{"formula": "hexagonal niobium disilicide", "xc": "WC", "density of states within about 0.2 eV of the Fermi level [states/eV per atom]": 0.394}
{"formula": "Sr4As2HBr", "sg": "R-3m", "xc": "DFT-HSE06", "remark": "doubtful: it includes the strain energy of another functional's geometry", "formation energy [eV per atom]": -1.3}
{"formula": "Mn₃BeSe₄", "sg": "R3m", "xc": "r²SCAN+rVV10", "remark": "not the ground state", "volume [Å³ per atom]": 23}
{"formula": "ordered PbZnSe₁.₅Te₀.₅", "sg": "C2", "xc": "DFT-HSE06", "calculated smallest direct gap [eV]": 1.938}
{"formula": "KLaTi2O6", "sg": "C2/m", "xc": "HSE06+BSE", "remark": "doubtful", "binding energy of the lowest direct exciton [eV]": 1.255, "energy of the lowest bright exciton [eV]": 3.913, "refractive index at 589 nm with excitons": 1.980}
{"formula": "Bi₂InTlS₄", "sg": "R3̄m", "case": "1 + 1 superlattice", "xc": "DFT-HSE06", "volume [Å³ per atom]": 27}
{"formula": "ordered Ba₅Sb₀.₅P₃.₅", "sg": "C2", "xc": "DFT-HSE06", "calculated band gap [eV]": 1.4}
{"formula": "AlAg₂", "sg": "C2/c", "case": "on the lattice of Ag2In", "xc": "DFT-PBEsol", "electron-phonon coupling constant λ": 0.554, "electrons' mean free path at 300 K [nm]": 9.101}
{"formula": "YIn₂Sc₂N₅", "sg": "R3m", "xc": "TASK", "hole mass (harmonic mean over directions) [m_e]": 0.434}
{"formula": "GaLa₂Ge₃", "sg": "C2", "xc": "SevenNet-0 (machine-learned potential)", "remark": "doubtful: it relaxed to a cell whose proportions differ from the given one's by over 8%", "highest zone-centre vibration of the computed cell [cm⁻¹]": 213.2}
{"formula": "InZnPtBa", "sg": "R3m", "case": "-0.75% uniaxial strain along [0001]", "xc": "DFT-HSE06", "calculated band gap [eV]": 0.0}
{"formula": "rhombohedral perovskite lanthanum gallate", "case": "-1% uniaxial strain along [0001]", "observed": "unstrained LaGaO3 (orthorhombic perovskite, Pnma): band gap = 4.4 eV", "xc": "DFT-HSE06", "calculated band gap [eV]": 5.5}
{"formula": "A15 trichromium silicide", "case": "-3.6% biaxial strain in the (110) plane, other dimensions held", "xc": "DFT-r2SCAN", "mean distance to the nearest neighbour [Å]": 2.244, "shortest distance from Si to its first shell of neighbours [Å]": 2.424, "longest distance from Si to its first shell of neighbours [Å]": 2.492}
{"formula": "Sc2RuCo", "sg": "P4/mmm", "xc": "DFT-PBEsol", "bulk modulus [GPa]": 143}
{"formula": "Hg₂CdZn₃Se₄Te₂", "sg": "Cm", "xc": "Stillinger-Weber (force field)", "volume [Å³ per atom]": 27}
{"formula": "Al₂Mg₂Se₃Te₂", "sg": "P3̄m1", "xc": "PBEsol+D3(BJ)", "formation energy [eV per atom]": -0.9}